## VPd7 (I4/mmm), +1% [110] uniaxial strain
r²SCAN+rVV10 results
density of states within about 0.2 eV of the Fermi level: 0.895 states/eV per atom